Simulation summary

Formula & Symmetry & Case & Method & Result \\
\hline
ordered Mg$_{0.8}$Hg$_{0.2}$Te & R$\bar{3}$m & - & MS-PBEl & calculated bandgap energy 0.0 eV \\
Sc3RhGaAl2SnGe & Ima2 & - & GGA-PBEsol & mean atomic volume 18 Å^3/atom \\
MnCu$_{5}$P & P4/mmm & - & WC & near-Fermi-level density of states (DOS, window half-width ≈ 0.2 eV) 0.474 states/eV per atom; spin polarisation in the vicinity of the Fermi level -21.96 %; largest local spin magnetic moment μ$_{spin}$ 3.679 Bohr magnetons \\
Cu2GeSe3 & Cmc21 & -0.5% biaxial strain in the (010) plane & GGA-PBEsol & E$_{strained}$ − E$_{unstrained}$ 0.450 meV per atom; mean biaxial stress (tension positive) -0.622 GPa \\